Compound	Symmetry	Functional	Result
Si in strained Al36Ga10B2N48 (ε = +1%)	-	HSE (32% exact exchange)	energy over the unstrained binaries 75 meV per cation
LaY2O3Br3	C2/m	r2SCAN	formation energy -3.20 eV/atom